Task: estimate the r2SCAN result for CaCd2Sb2 (space group P-3m1) (at 2 GPa).
Answer: lowest optical phonon at the zone centre (negative if imaginary) 50.47 cm⁻¹

Q: What does LDA (VWN) give for ZnBa$_2$Te$_2$F$_2$ (space group P$\bar{4}$m2) (shear strain of +3.38% between the [001] and [100] directions)?
A: The theoretical smallest direct gap is 1.366 eV.

Task: estimate the PET-OMAD-S (machine-learned potential) result for Ni$_2$W (space group P6/mmm).
Answer: elastic constant C44 54.31 GPa, Poisson's ratio (Hill average) 0.343, longitudinal speed of sound in a polycrystal 5.276 km/s, transverse speed of sound in a polycrystal 2.579 km/s and elastic Debye temperature 376.4 K

Task: estimate the MS1 result for BaSb2O6 (space group P4/mmm) (-2% biaxial strain in the (001) plane).
Answer: density of states within about 0.2 eV of the Fermi level 0.197 states/eV per atom, energy relative to the unstrained cell 12.52 meV/atom and mean in-plane stress, positive in tension -7.016 GPa

Q: What does r2SCAN give for NbGaO$_4$ (space group I$\bar{4}$)?
A: The energy relative to the C2/m structure is 123.0 meV/atom.

Task: estimate the LDA result for GaTaO4 (space group C2/m) (remark: doubtful: it includes the strain energy of another functional's geometry).
Answer: energy of formation -2.8 eV per atom

Q: What does WC give for rocksalt CsF (space group Fm$\bar{3}$m) (+1.6% [001] uniaxial strain)?
A: The mean electron mass is 0.41 electron masses.

Q: What does PBEsol give for ZnCd3SSe2Te (space group Cm)?
A: The longitudinal speed of sound in a polycrystal is 3.720 km/s, the transverse speed of sound in a polycrystal is 1.785 km/s and the elastic Debye temperature is 199.2 K.

Q: What does HSE06 give for Mo$_2$Ta (space group Fd$\bar{3}$m)?
A: The volume is 17 Å³ per atom.

Task: estimate the PBEsol result for ScZrP (space group P4/nmm) (on the lattice of ScTiP).
Answer: density of states within about 0.2 eV of the Fermi level 0.722 states/eV per atom, Drude plasma energy (mean over directions) 3.660 eV, Drude plasma energy (in the basal plane) 3.890 eV, Drude plasma energy (along c) 3.152 eV, resistivity times mean free path, ρλ (mean over directions) 13.68 10⁻¹⁶ Ω m² and resistivity times mean free path, ρλ (in the basal plane) 12.24 10⁻¹⁶ Ω m²

Q: What does PBEsol give for SnAu$_4$In$_3$ (space group Im$\bar{3}$m)?
A: The density of states within about 0.2 eV of the Fermi level is 0.385 states/eV per atom, the elastic constant C11 is 79.76 GPa, the elastic constant C12 is 90.37 GPa and the elastic constant C44 is -8.76 GPa.

Q: What does rVV10 give for SrGe2I6 (space group C2/m)?
A: The volume is 40 Å³ per atom.